DFT results

formula & space group & case & functional & remark & result \\
\hline
aqueous cleavage of the Si-H bond of Si(OH)-H on an edge of a ten-atom cage cut from silicon and capped with H, as on a (100) face (a cluster model of silicon) by F⁻ & - & 3 added explicit waters, c(etchant) = 1 mol/L, along the associative path & ωB97M-V/C-PCM//B3LYP-D4 & this method missed its lab check; no saddle was found, so a constrained structure stands in for it & ΔG$_{TS1}$ relative to the sum of the isolated reactants (Si–F bond making, T = 25 °C) 53.3 kJ/mol \\
bare (100)-oriented silicon surface with asymmetric dimers in a primitive (2×2) pattern & - & surface Si atom (bonded to 3 Si, and to Cl of the adsorbate; 0.3 Å below the adsorbate-free surface's top heavy atom; one of 2 alike) beside reacted NbCl5 (split into Cl2Nb (on Si) and 3 × Cl (on Si)), at a coverage of 0.85/nm² & r²SCAN ΔSCF on r²SCAN+rVV10 geometries & its lab check passed, but had no case like this; other products may be lower & silicon 2p3/2 ionisation energy referred to the adsorbate-free surface's vacuum level after calibration against a single measured line 105.05 eV; Si 2p3/2 CLS relative to the substrate component 0.80 eV; initial-state contribution to the substrate-referenced silicon 2p3/2 binding-energy shift 0.63 eV; screening component of the substrate-referenced silicon 2p3/2 binding-energy shift 0.17 eV \\
amorphous oxide of In and Ga in the atomic ratio 1:1 & - & O atom (bonded to 3 Ga at 1.83 to 1.88 Å), pristine, quenched model 2 & LAK on r²SCAN geometries & such values missed their lab check; a learned potential made the glass & C_Q (e²qQ/h) of ¹⁷O 5.54 MHz \\
2H-WSe2 (P63/mmc) with Nb on 12.5% of the W sites (2.0×10²¹ cm⁻³) & - & bulk layered crystal, periodic array of neutral dopants, at the undoped r2SCAN+rVV10 lattice, no spin-orbit coupling & LAK on r²SCAN+rVV10 geometries & the same calculation in HSE06 missed its lab check; the sampled k-points may miss some valleys & optical effective mass m*$_{opt}$ of the dopant-free host with as many holes and a uniform neutralizing background 0.886 m₀; ħω_p (unscreened, undoped host with jellium background, equal hole density) 1.77 eV \\
gas-phase protolysis MoOCl4 + CH3CH(CH3)OH → MoO(CH3CH(CH3)O)Cl3 + HCl & - & - & ωB97X-D3(BJ) & - & length of the new molybdenum–oxygen bond in the first reaction product 1.81 Å; Mo-O Mayer BO (bond formed, product 1) 1.14; Hirshfeld charge of Mo in the first product 0.85 e; new H–Cl bond length in the second product 1.28 Å; H-Cl Mayer BO (bond formed, product 2) 0.99 \\
gas-phase reaction SiCl(CH3)3 + Si(OH)3(Si(OH)3) → Si(CH3)3(Si(OH)3) + SiCl(OH)3 & - & second reactant: a molecular model of an oxygen vacancy, which is an Si-Si bond; surface modeled: silica & transition-state theory with Eckart tunneling on PBE0-D3(BJ)//ωB97X-D3(BJ) & not checked against measurements; another of the model's groups binds in the highest saddle, which may lie too low & log10 k$_{HPL}$ at 100 °C (k in cm³/molecule/s) -45.2; log10 k$_{HPL}$ at 200 °C (k in cm³/molecule/s) -39.3; log10 k$_{HPL}$ at 300 °C (k in cm³/molecule/s) -35.4; log10 k$_{HPL}$ at 400 °C (k in cm³/molecule/s) -32.6 \\
surface reaction NH$_2$N_ads → NHN_ads + H_ads on single-crystal Ni(111) & - & - & optB88-vdW//rev-vdW-DF2 & not checked against measurements & reaction energy with each species adsorbed separately 0.19 eV \\
rhombohedral CaSi$_2$ & No. 166 & Ca self-interstitial, lowest-energy non-dumbbell interstitial found, in an open site & PBEsol + dilute-defect thermodynamics & not checked against measurements & effective formation energy at 300 °C in the stoichiometric crystal 3.61 eV; effective formation energy at 300 °C with 0.2 at.% excess Ca 1.46 eV; effective formation energy at 300 °C with 0.2 at.% excess Si 4.45 eV \\
one Bi atom on free-standing graphene with a 555-777 divacancy & - & at its final position after adsorption & r²SCAN+rVV10 & this method missed its lab check & vertical distance from the sheet midplane 2.52 Å \\
orthorhombic Mo$_2$OsB$_2$ & No. 58 & relaxed using the r2SCAN functional, c the shortest axis and b the longest & DFT (PBEsol) & - & G/A (ballistic) across (001) 0.715 ×10¹⁵ S/m²; G/A (ballistic) across (100) 0.478 ×10¹⁵ S/m²; G/A (ballistic) across (010) 0.593 ×10¹⁵ S/m²; G/A (ballistic) across (110) 0.533 ×10¹⁵ S/m²; G/A (ballistic) across (101) 0.677 ×10¹⁵ S/m²; G/A (ballistic) across (011) 0.703 ×10¹⁵ S/m² \\
amorphous oxide of In and Zn in the atomic ratio 5:1 & - & O atom (bonded to 2 In and 2 Zn; 3.28 Å from the defect) at an O vacancy holding two H (charge +2; as one H on metal and a hydroxyl; the missing O was bonded to 4 In and 1 Zn; nearest metals Zn at 2.0 Å, In at 2.3 Å, In at 2.6 Å, In at 2.7 Å and In at 2.8 Å) & HSE06 on r²SCAN geometries & such values missed their lab check; a learned potential made the glass; the sign means little, as η is near 1 & C_Q (e²qQ/h) of ¹⁷O -1.81 MHz \\
InGaZnO$_4$ in the amorphous state & - & O atom (of a hydroxyl; neighbours Ga at 1.90 Å (which has 4 O), In at 2.29 Å (5 O); H at 0.985 Å; 0.98 Å from the defect) at interstitial H (charge +1; as a hydroxyl; nearest metals Ga at 2.4 Å, Zn at 2.5 Å, In at 2.7 Å, Ga at 2.8 Å and In at 3.1 Å), spectral broadening 1 eV, measured ZnO peak used as the energy calibration standard & r²SCAN with half a core hole & such values missed their lab check; a learned potential made the glass & O K-edge absorption onset at a cross section of 0.25 Mb 533.35 eV; centre of gravity of the oxygen K-edge X-ray absorption spectrum over 528–548 eV 540.03 eV; position of the 1st of 2 absorption peaks at the O K edge 536.7 eV; photon energy of O K-edge absorption peak 2 of 2 539.5 eV \\
amorphous Al2O3 with 7.2 OH per nm² & - & SiH2Cl2 adsorbed, 1.11 nm² cell, gas at 10 Pa & transition-state theory on optB88-vdW//r²SCAN+rVV10 & not checked against measurements; includes a surface proton's move; one patch of a glass that a learned potential made; the slab has a lower form & log10 θ$_{eq}$ of the intact molecule at 250 °C, neglecting reactions -4.2 \\
hydrogen interstitial defect in a-Ga-Zn-O, Ga/Zn = 1/5 & - & - & HISS & a learned potential made the glass; leaves out levels buried in the valence band & σ$_{sites}$ of the occupied KS H level, charge -1 0.24 eV \\
pristine RuAl(110) & - & O atom (bonded to H and O, and to Ru of the surface) of intact adsorbed H2O2, at a coverage of 1.00/nm² & RPBE ΔSCF on r²SCAN+rVV10 geometries & not checked against measurements; at best metastable, as a reacted form is lower & O 1s BE shift from O bonded to H and O in H$_2$O$_2$ vapor, with the adsorbate-free surface's WF added -3.18 eV \\
Cu (111), bare & - & reaction AlMe2(OiPr) → AlMe(OiPr)* + Me* (AlMe2(OiPr) = isopropoxodimethylaluminium), 0.88 nm² supercell & r²SCAN+rVV10 & this method missed its lab check on barriers & activation barrier relative to the adsorbed state 0.32 eV; apparent barrier (transition state vs. separated reactants) -1.24 eV \\
amorphous In-Ga-Zn-O (In:Ga:Zn = 1:2:1) & - & hydroxyl's O at interstitial H (charge +1) & r²SCAN with a full core hole & such values missed their lab check; a learned potential made the glass; some sites include a lasting rearrangement of the glass & shift of the intensity-weighted mean energy of the oxygen K-edge absorption from the same atom's defect-free value, averaged across 15 sites 0.84 eV; change in centroid energy of an atom's O K-edge absorption on introducing the defect, lowest of 15 sites 0.42 eV; first-moment (centroid) shift ΔE of the O K-edge absorption versus the same atom in the defect-free host, highest of 15 sites 1.59 eV; 1σ(ΔE$_{centroid}$) for O K-edge absorption over 15 sites 0.28 eV \\
reaction Ru(Me-amd)2(CO)2(g) → Ru(s) + 2 CH3NC(CH3)NCH2(g) + 2 CO(g) + H2(g) & - & Me-amd: N,N'-dimethylacetamidinate & CCSD(T) with measured sublimation enthalpies & - & enthalpy of reaction at 298 K 3.50 eV \\
freestanding rutile-type TiO$_2$ (P42/mnm) nanosheet with (101) faces and a thickness of 6 cation layers & - & (2×1) surface cell, 2 × (O → NH) substitution per face per 50 Å² & one-shot HSE06 on r²SCAN+rVV10 orbitals and geometries & not checked against measurements & γ$_{surf}$ (mean of both faces, relative to the crystal and free NH3 and H2O at 0 K) 1.34 J/m2; reaction energy ΔE per replacement of O with NH on the pristine film, consuming NH$_3$ and releasing H$_2$O (negative if favourable) 0.366 eV \\
low-cristobalite SiO$_2$(101) (single-silanol coverage: 4.9 nm⁻²) & - & band of the antisymmetric Si-O stretch of O bonded to two Si (one mode per cell) at the reacting site after the step O-H* + SiMe2(NMe2)2 → O-SiMe2(NMe2)* + HNMe2, cell area 1.6 nm² & DFT (PBEsol) & not checked against measurements; the product may have lower forms; rough, from few k-points & sum of the two in-plane components of the infrared intensity per cell 130 km/mol \\
the gas-phase ion-pair formation e⁻ + HC3N → C2H⁺ + CN⁻ + e⁻ & - & parent molecule: cyanoacetylene & r²SCAN-D4//ωB97X-D3(BJ) & not checked against measurements & 0 K thermochemical threshold energy 14.13 eV \\
gas-phase reaction Rh(hfac)(chd) → Rh(chd) + hfac & - & chd: 1,3-cyclohexadiene, hfac: hexafluoroacetylacetonato & a collision-limit estimate on PBE0-D3(BJ) & not checked against measurements; a structure keeps a stray imaginary mode & log10 of an upper bound on the high-pressure rate constant in s⁻¹ at 200 °C -30.7; log10 of an upper bound on the high-pressure rate constant in s⁻¹ at 300 °C -21.5; log10 of an upper bound on the high-pressure rate constant in s⁻¹ at 400 °C -15.0 \\
wurtzite ZnO with 2.08% uncompensated vacancies on the oxygen sublattice & - & fully relaxed Zn$_{48}$O$_{47}$ supercell & DFT (PBEsol) & not checked against measurements & k_t² 6.5 % \\
cubic Co & No. 225 & diffusion of interstitial H, FM state, at the energy maximum along the 3D migration path, H 3-fold coordinated to Co & RPBE & - & partial charge on hydrogen from Bader analysis -0.28 e; V$_{Bader}$(H) 3.0 Å3; H site moment, m(H) 0.02 μ_B; total magnetic moment change ΔM with respect to the pristine host -0.8 μ_B \\
crystalline SiGe (F-43m) containing 6.25 Bi_Si impurities per hundred Si sites (1.5×10²¹ cm⁻³) & - & ordered alloy, periodic dopants in charge state q = 0, undoped lattice parameters from r2SCAN, w/o SOC & TASK on r²SCAN geometries & the same calculation in HSE06 missed its lab check; the sampled k-points may miss some valleys & optical mass of the pristine host at the same free-electron density with compensating jellium 0.380 m₀; bare free-carrier plasmon energy of the impurity-free host with the same number of added electrons in jellium 2.31 eV \\
amorphous In-Ga-Zn oxide (In:Ga:Zn = 1:1:2) & - & O atom (bonded to 1 In and 2 Zn; 3.68 Å from the defect) at an O vacancy (charge 0; the missing O was bonded to 1 Ga and 2 Zn; nearest metals Ga at 1.5 Å, Zn at 1.6 Å, Zn at 2.0 Å, Zn at 3.5 Å and Zn at 3.6 Å) & LAK on r²SCAN geometries & such values missed their lab check; a learned potential made the glass & C_Q (e²qQ/h) of ¹⁷O 2.28 MHz \\
tetragonal TiAl$_3$ & No. 139 & vacancy-assisted Au migration, replacing aluminum, with an aluminum-site vacancy as its partner & optB86b-vdW on r²SCAN geometries & not checked against measurements; the host rearranges differently round the pair and the lone vacancy & E$_b$(solute–vacancy), with E$_b$ > 0 for attraction 0.42 eV \\
gaseous CoI & - & name: cobalt monoiodide & ωB97M-V//ωB97X-D3(BJ) & not checked against measurements; a ground state's spin is unsure & adiabatic EA 1.44 eV \\
bare Mo(110) & - & reaction [C4H10O3P]* + Mo(PhEt)2 → [C4H10O3P]Mo(PhEt)* + PhEt (Mo(PhEt)2 = bis(ethylbenzene)molybdenum) at a full inhibitor layer of butylphosphonic acid (bound by BuPO3H2 → PC4H10O3* + ½ H2; 5.9 per nm²), 1.54 nm² cell & optB88-vdW//r²SCAN+rVV10 & not checked against measurements; a structure isn't fully relaxed; from a constrained structure, not a true saddle & apparent barrier (transition state vs. separated reactants) 6.68 eV; activation barrier relative to the adsorbed state 7.38 eV \\
gaseous triethylindium (InEt3) & - & C atom (bonded to 3 H and C; one of 3 alike), isolated molecule & RPBE ΔSCF on r²SCAN+rVV10 geometries & its lab check passed, but lacked some of these elements & vacuum-referenced C 1s core-level binding energy calibrated against one experimental peak 290.21 eV; ΔE$_B$(C 1s) relative to C bound to 4 H in CH$_4$(g) -0.63 eV \\
gaseous V(O)Me & - & name: methyloxovanadium & B2GP-PLYP-D3(BJ)//ωB97X-D3(BJ) & not checked against measurements; spin-contaminated & vertical IP 8.32 eV \\
the gas-phase reaction InCl3 + NH3 → InCl2(NH2) + HCl & - & - & ωB97M-V//PBE0-D3(BJ) & not checked against measurements & ΔH_298K for the reaction 87.3 kJ/mol; Gibbs free energy change of the reaction at 298 K and 1 bar 84 kJ/mol; Gibbs free energy change of the reaction at 500 K and 1 bar 81 kJ/mol; Gibbs free energy change of the reaction at 700 K and 1 bar 76 kJ/mol \\